{"formula": "Ru₅RhAl₆", "sg": "Cmmm, #65", "xc": "r²SCAN", "states at the Fermi level [per eV per atom]": 0.68}
{"formula": "Sc₂Ni₂Zn", "sg": "P4/mbm, #127", "xc": "r²SCAN", "states at the Fermi level [per eV per atom]": 0.81}
{"formula": "SrY₃(BO₃)₄", "sg": "R32, #155", "xc": "r²SCAN", "states at the Fermi level [per eV per atom]": 0.45}
{"formula": "parkerite-type Ni₃Bi₂Se₂", "xc": "r²SCAN", "states at the Fermi level [per eV per atom]": 0.31}
{"formula": "NbNi₅Cu₂", "sg": "I4/mmm, #139", "xc": "r²SCAN", "states at the Fermi level [per eV per atom]": 0.43}
{"formula": "ScBi (scandium monobismuthide)", "sg": "P6₃/mmc, #194", "xc": "r2SCAN+rVV10", "states at the Fermi level [per eV per atom]": 0.20}
{"formula": "Y₆SnAs₂S₃", "sg": "C2/m, #12", "xc": "r²SCAN", "states at the Fermi level [per eV per atom]": 0.31}
{"formula": "Ni₇GaAs₂", "sg": "I4/mmm, #139", "xc": "r²SCAN", "states at the Fermi level [per eV per atom]": 0.35}
{"formula": "NbFeAs", "sg": "Pnma, #62", "xc": "r²SCAN", "states at the Fermi level [per eV per atom]": 0.55}
{"formula": "NiRh₄ZnGa₂", "sg": "P4/mmm, #123", "xc": "r²SCAN", "states at the Fermi level [per eV per atom]": 0.36}
{"formula": "Cs₃Cu₈Se₆", "sg": "C2/m, #12", "xc": "r²SCAN", "states at the Fermi level [per eV per atom]": 0.32}
{"formula": "La₄CuTe₃", "sg": "Cmmm, #65", "xc": "r2SCAN+rVV10", "states at the Fermi level [per eV per atom]": 0.63}